{"compound": "isolated system of one neutral iron atom and one neutral iridium atom", "system": "collision: head-on, energy: CM frame, electronic state: lowest found", "method": "scalar-relativistic MP2", "remark": "not checked against measurements; lacks spin-orbit coupling, which matters here", "internuclear separation at closest approach for E = 1 eV [Å]": 1.722, "internuclear separation at closest approach for E = 3 eV [Å]": 1.655, "internuclear separation at closest approach for E = 100 eV [Å]": 1.060}
{"compound": "an isolated pair of neutral In and Ta atoms", "system": "lowest electronic state found, head-on collision, by centre-of-mass energy", "method": "scalar-relativistic PBE0", "remark": "not checked against measurements", "internuclear separation at closest approach for E = 300 eV [Å]": 0.975, "internuclear separation at closest approach for E = 1000 eV [Å]": 0.734, "internuclear separation at closest approach for E = 3000 eV [Å]": 0.540}
{"compound": "isolated system of one neutral rhodium atom and one neutral tungsten atom", "system": "collision: head-on, energy: CM frame, electronic state: lowest found", "method": "scalar-relativistic r2SCAN", "remark": "not checked against measurements", "internuclear separation at closest approach for E = 300 eV [Å]": 0.946, "internuclear separation at closest approach for E = 1000 eV [Å]": 0.721, "internuclear separation at closest approach for E = 3000 eV [Å]": 0.531}
{"compound": "an isolated pair of neutral Ca and Pd atoms", "system": "lowest electronic state found, head-on collision, by centre-of-mass energy", "method": "scalar-relativistic Hartree-Fock", "remark": "not checked against measurements", "internuclear separation at closest approach for E = 3 eV [Å]": 1.810, "internuclear separation at closest approach for E = 10 eV [Å]": 1.555, "internuclear separation at closest approach for E = 30 eV [Å]": 1.312, "internuclear separation at closest approach for E = 100 eV [Å]": 1.037, "internuclear separation at closest approach for E = 300 eV [Å]": 0.809, "internuclear separation at closest approach for E = 1000 eV [Å]": 0.588}